Computed values

* Al₂CaC₂ (P3̄m1, no. 164): r2SCAN meta-GGA theoretical Eg^dir 2.23 eV
* TcLi₅O₆ (C2/m, no. 12): r2SCAN meta-GGA (remark: without LO-TO splitting) highest Γ-point phonon frequency 763 cm-1
* Cu₂SmLiP₂ (P3̄m1, no. 164), holes: HSE06 hybrid DFT Seebeck coefficient (1e+18 cm⁻³ doping, 900 K) -14 uV/K, Seebeck coefficient (1e+19 cm⁻³ doping, 900 K) -13 uV/K, Seebeck coefficient (1e+20 cm⁻³ doping, 900 K) -6 uV/K, Seebeck coefficient (1e+21 cm⁻³ doping, 900 K) 56 uV/K
* rhodonite (MnSiO3) (P-1): r2SCAN+U first moment of the normalized manganese partial phonon density of states 182 cm-1, first moment of the normalized silicon partial phonon density of states 590 cm-1, first moment of the normalized oxygen partial phonon density of states 495 cm-1